## V_O with 2 La replacing 2 adjacent Hf near the a-HfO2/a-In2O3 interface, 5.4 Å from interface 1 on the amorphous HfO2 side
HISS results
remark: one site in one model; the same calculation in HSE06 missed its lab check
+2/0 CTL referenced to the VBM of amorphous In2O3: 1.59 eV